Within DFT-PBEsol, CuZr (space group Cm, #8) (+2.4% axial strain along [100] at fixed cross-section) is found to have a mean distance to the nearest neighbour of 2.624 Å, a shortest distance from Zr to its first shell of neighbours of 2.694 Å and a longest distance from Zr to its first shell of neighbours of 3.356 Å.

WMoS2Se2 (space group P3m1, #156) (+1.5% (0001) biaxial strain, out-of-plane dimension fixed) was studied in PBE+D3(BJ), where its mean distance to the nearest neighbour equals 2.459 Å, its shortest distance from Se to its first shell of neighbours equals 2.531 Å and its longest distance from Se to its first shell of neighbours equals 2.538 Å.